r2SCAN meta-GGA run on YRh2In2 [P21/m] finished: DOS(EF) = 0.56 per eV per atom
r2SCAN meta-GGA run on MnNi6Ir [P4/mmm] finished: DOS(EF) = 0.97 per eV per atom